Task: estimate the DFT (r2SCAN) result for La3ZnGa3Ge2 (P-62m).
Answer: mean imaginary dielectric constant ε₂ due to interband transitions at wavelengths of 800 to 2500 nm 45

Q: What does DFT (r2SCAN) give for tetragonal ScRh₂IrB (P4/mmm, No. 123)?
A: The mean imaginary dielectric constant ε₂ due to interband transitions at wavelengths of 800 to 2500 nm is 17.

Q: What does DFT (r2SCAN) give for orthorhombic Sc₈Ru₂Sn (Imm2, No. 44)?
A: The mean imaginary dielectric constant ε₂ due to interband transitions at wavelengths of 800 to 2500 nm is 30.

Q: What does DFT (r2SCAN) give for tetragonal Ta₅Ge₃ (I4/mcm, No. 140)?
A: The mean imaginary dielectric constant ε₂ due to interband transitions at wavelengths of 800 to 2500 nm is 37.

Q: What does DFT (r2SCAN) give for ScMoC2 (P63/mmc)?
A: The mean imaginary dielectric constant ε₂ due to interband transitions at wavelengths of 800 to 2500 nm is 14.

Q: What does DFT (r2SCAN) give for tetragonal WPt₁₂Zn₃ (P4/mmm, No. 123)?
A: The mean imaginary dielectric constant ε₂ due to interband transitions at wavelengths of 800 to 2500 nm is 50.

Q: What does DFT (r2SCAN) give for monoclinic NbRuPd (C2/m, No. 12)?
A: The mean imaginary dielectric constant ε₂ due to interband transitions at wavelengths of 800 to 2500 nm is 46.

Task: estimate the DFT (r2SCAN) result for tetragonal LaCo₂As₂ (I4/mmm, No. 139).
Answer: mean imaginary dielectric constant ε₂ due to interband transitions at wavelengths of 800 to 2500 nm 25

Task: estimate the DFT (r2SCAN) result for tetragonal TiRh₂Zn (P4/mmm, No. 123).
Answer: mean imaginary dielectric constant ε₂ due to interband transitions at wavelengths of 800 to 2500 nm 34

Task: estimate the DFT (r2SCAN) result for hexagonal Nb (P6₃/mmc, No. 194).
Answer: mean imaginary dielectric constant ε₂ due to interband transitions at wavelengths of 800 to 2500 nm 56

Task: estimate the r2SCAN+rVV10 result for tetragonal AgAu₂SnTe₄ (I-42m, No. 121).
Answer: mean imaginary dielectric constant ε₂ due to interband transitions at wavelengths of 800 to 2500 nm 8.8

Q: What does DFT (r2SCAN) give for monoclinic BaCu₃Sb₂ (C2/m, No. 12)?
A: The mean imaginary dielectric constant ε₂ due to interband transitions at wavelengths of 800 to 2500 nm is 17.